When diffusion of the interstitial H along the (114)[1-10] symmetric tilt grain boundary in C11b WSi2 is calculated with PBEsol (remark: not checked against measurements), the defect segregation energy, E_seg, from the WSi2 bulk to the boundary (negative for attraction) is -1.04 eV.
When diffusion of the interstitial C along the coincidence interface of tetragonal WSi2(110) with Ti-terminated TiN(111) (matched at 4:9 surface cells, rotated by 0.2°, TiN strained by 1.2% and 0.4%) is calculated with r²SCAN (remark: this method missed its lab check; an idealized interface), the defect segregation energy, E_seg, from the WSi2 bulk to the boundary (negative for attraction) is -3.89 eV.